Compound, Space group, System, Theory, Outward relaxation of surface Cu atoms relative to the slab center [angstrom], Outward relaxation of surface Bi atoms relative to the slab center [angstrom], Outward relaxation of surface Pd atoms relative to the slab center [angstrom]
BiCuPdS3, P212121, "(010) surface, ending in BiCuPdS3 over BiCuPdS3, pattern: 1 of 2 that end so", r²SCAN, -0.39, -0.27, -0.19